| formula | symmetry | theory | shear modulus [GPa] | Young modulus [GPa] |
|---|---|---|---|---|
| MgZnSiO$_{4}$ | No. 74 | r2SCAN meta-GGA | 106 | 270 |